According to HSE06, a Si dangling bond (backed by three Si) near the interface of SiO2 on Si0.75Ge0.25(001) strained to Si (0.8 Å into the Si0.75Ge0.25 from interface 2) (remark: one site in one model; this method failed its lab check on Si and SiC) has a transition level above valence band of Si0.75Ge0.25 (0/-1) of 0.68 eV. At the RPBE//rev-vdW-DF2 level, cyclo[CH2CH2CH2CH2CHCH](ads) → cyclo[CH2CH2CH2CHCHCH](ads) + H(ads) on the Si-terminated (111) surface of C54-TiSi2 (remark: not checked against measurements) shows a reaction energy (each species adsorbed separately) of 0.47 eV. According to r2SCAN+rVV10, P_ad on free-standing ML h-BN (remark: not checked against measurements) has a formation energy when neutral (from black P) of 3.41 eV. At the r2SCAN+rVV10 level, a freestanding (111)-oriented film of cubic HfO2 (P-43m, 5 cation layers thick) (at -3% biaxial strain, bare, held to its symmetry) (remark: not checked against measurements; keeps its phase only while its symmetry is held) shows a spacing between cation layers 1 and 2 (counted from the polarization's positive face) of 3.059 Å, a spacing between cation layers 2 and 3 (counted from the polarization's positive face) of 3.063 Å, a spacing between cation layers 3 and 4 (counted from the polarization's positive face) of 3.056 Å and a spacing between cation layers 4 and 5 (counted from the polarization's positive face) of 2.990 Å. According to HSE06-D3(BJ) on r2SCAN+rVV10 geometries, an antiparallel bilayer of HfSe2 on ZrSe2 sliding from AbC AcB to AbC BaC stacking (sites lettered from the bottom, anions in capitals, strained to a common lattice) (remark: not checked against measurements) has a change in the electrostatic potential step (vacuum above minus below) of -108.3 mV and a switchable 2D polarization (half the magnitude of the change in the vertical dipole per area) of 0.479 pC/m. According to PBEsol, Sc-doped wurtzite GaN with Sc on 41.7% of cation sites ((0001) film at -2% biaxial strain, one quasi-random Ga28Sc20N48 cell) (remark: not checked against measurements) has a longitudinal sound speed along c at open circuit of 7.18 km/s. At the CCSD(T)//PBE0-D3(BJ) level, the gas-phase reaction GeEt4 + H2S → GeEt3(SH) + C2H6 (remark: not checked against measurements) shows a reaction enthalpy at 298 K of -70.7 kJ/mol. At the RPBE//rev-vdW-DF2 level, the CH2CCH* fragmentation step giving CH2C* + CH* on a TiN(100) slab with an N/Ti mixed termination (remark: not checked against measurements) shows a reaction energy (each species adsorbed separately) of 1.89 eV. At the r2SCAN+rVV10 level, an O vacancy at the 180° domain wall on (010) in polar orthorhombic (Pca2₁) Hf0.5Zr0.5O2 (with the tetragonal pattern reversed and the polar layers in register, which is locally Pbca, cations ordered in planes that alternate along c, charge +2, defect at (0.25, 0.75, 0.25) of the non-polar parent's cell, 3-fold O site, one defect per 53 Å² of wall) (remark: not checked against measurements; uncorrected for its images' field, which can attract the wall) shows a binding energy to the wall (positive if they attract) of -0.002 eV and a size of its energy difference between the two domains of 0.001 eV. At the r2SCAN level, an O atom (neighbours Ga at 1.88 Å (which has 4 O), Ga at 1.91 Å (4 O), Ga at 1.96 Å (5 O)) in a-InGaZnO (In:Ga:Zn = 1:3:2) (defect-free, quenched sample 4) (remark: not checked against measurements; a learned potential made the glass) shows an initial-state O 1s binding-energy shift (relative to its element's mean in the defect-free film) of 0.10 eV. According to r2SCAN, an In atom (bonded to 5 O; 3.48 Å from the defect) at interstitial H (charge -1; as H on metal; nearest metals Ga at 1.7 Å, Zn at 1.9 Å, Ga at 2.4 Å, Ga at 2.6 Å and Ga at 3.2 Å) in InGaZnO4 (amorphous, quench rate = 3 K/ps) (remark: not checked against measurements; a learned potential made the glass; usually not the lowest form at this charge; without the cell's charged background, about 0.2 eV higher per unit of positive charge; with the core hole its sign may differ) has an initial-state In 1s binding-energy shift (relative to its element's mean in the defect-free film) of 0.29 eV and an initial-state In 1s binding-energy shift (relative to the same atom without the defect) of 0.00 eV. At the PBE0-D3(BJ) level, gaseous Mo(CH2CHCHCH2)3 shows a dipole moment of 0.48 D, a HOMO energy of -5.43 eV, a calculated HOMO-LUMO gap of 4.52 eV, a zero-point energy of 697.9 kJ/mol and a standard entropy at 298 K of 454 J/(mol K). At the r2SCAN+rVV10 level, an N atom (in CH5AlN; bonded to 2 H and Al; accepting 2 H bonds from N, donating an H bond to N) of the adsorbed product of the step N-AlMe2* + NH3 → N-AlMe(NH2)* + CH4 (earlier: AlMe3 monomer binds at N-H and loses Me as CH4) on AlN(10-10) with one NH2 adsorbed at each top-layer Al site and one H at each top-layer N site (coverage 1.08 per nm²) (remark: the product may have lower forms) shows a shortest bond length N-H of 1.01 Å, a longest bond length N-H of 1.02 Å, a bond length N-Al of 1.84 Å, a shortest hydrogen-bond length from H to its acceptor (accepted from N) of 2.10 Å, a hydrogen-bond length from H to its acceptor (donated to N) of 2.23 Å and a height above the adsorbate-free surface's top heavy atom of 0.9 Å. According to PBEsol ΔSCF on r2SCAN+rVV10 geometries, an F atom (bonded to 3 Ru of the surface) of the adsorbed product of the step WF6 → WF5* + F* on clean Ru(0001) (coverage 0.99 per nm²) (remark: not checked against measurements; the product may have lower forms) has a core-level F 1s binding-energy shift (relative to F bonded to W in gaseous WF6, after adding the adsorbate-free surface's work function) of -4.89 eV. At the a collision-limit estimate on CCSD(T)//PBE0-D3(BJ) level, the gas-phase reaction SiF3Cl → SiF2Cl + F (remark: not checked against measurements) shows a log10 of an upper bound on the high-pressure rate constant in s⁻¹ (200 °C) of -56.4, a log10 of an upper bound on the high-pressure rate constant in s⁻¹ (300 °C) of -43.4 and a log10 of an upper bound on the high-pressure rate constant in s⁻¹ (400 °C) of -34.3. At the RPBE-D3//r2SCAN+rVV10 level, SiH3(NiPr2)/rutile SnO2(110), hydroxylated (terminal OH: 4.7 nm⁻², bridging OH: 4.7 nm⁻²) (coverage 0.78 per nm², reacted: split into SiC6H16N (on O) and H (on O), 1 Si-H bond opened) (remark: not checked against measurements; electrons probably enter the slab's conduction band, so it's sensitive to the cell and method; depends on the slab's thickness; other products may be lower) shows a reactive adsorption energy from the gas (negative if exothermic) of -1.45 eV.